Simulation summary

We ran SCAN on Cl substituting for S in 1T-HfS2 in P-3m1 (1 in 18) (remark: doubtful: it includes the strain energy of another functional's geometry) and found that its substitution energy E_sub is -0.1 eV.
We ran MACE-MPA-0 (machine-learned potential) on Ga substituting for Al in RuCuAl in F-43m (1 in 8) and found that its substitution energy E_sub is 0.3 eV.
When Pb substituting for Al in GaAlO3 in P-1 (1 in 6) is calculated with PBE (remark: doubtful: it includes the strain energy of another functional's geometry), the substitution energy E_sub is 7.1 eV.
When a Se atom occupying a N lattice site (site 2 of 2) in Hf5C2N3 in C2/m (1 out of 9) is calculated with SevenNet-0 (machine-learned potential), the substitution energy E_sub is 3.2 eV.
We ran PBEsol on an Au atom occupying a Hg lattice site (next to 3 Se and 1 Te) in ordered HgSe0.5Te0.5 in P3m1 (1 out of 18) and found that its substitution energy E_sub is 0.8 eV.
When a F atom occupying an O lattice site (site 3 of 3) in ordered Sn0.75Ge0.25O2 in Immm (1 out of 16) is calculated with r2SCAN+D3(BJ) (remark: doubtful: it includes the strain energy of another functional's geometry), the substitution energy E_sub is 0.6 eV.
We ran PET-MAD-S 1.6 (machine-learned potential) on As substituting for Se (next to 1 Hf and 2 Ta) in a sheet of HfTaPtSe6 (1 in 18) and found that its substitution energy E_sub is 1.1 eV.
We ran PBE on a Cl atom occupying a S lattice site (site 2 of 2) in Cd3SSeTe in P3m1 (1 out of 6) and found that its substitution energy E_sub is 0.2 eV.
We ran MACE-MPA-0 (machine-learned potential) on Zn substituting for Co in CoWP in Pnma (1 in 8) and found that its substitution energy E_sub is 2.2 eV.
When a Pd atom occupying a Ru lattice site in Co3Ru in P63/mmc (1 out of 6) is calculated with SevenNet-l3i5 (machine-learned potential), the substitution energy E_sub is 0.2 eV.
When a Cr atom occupying a Mn lattice site (site 1 of 2) in triclinic Mn4Al11 (1 out of 8) is calculated with PBE, the substitution energy E_sub is 0.5 eV.
We ran MACE-MPA-0 (machine-learned potential) on a Pd atom occupying a Pt lattice site in PtZnSn2 in P-3m1 (1 out of 9) and found that its substitution energy E_sub is 0.3 eV.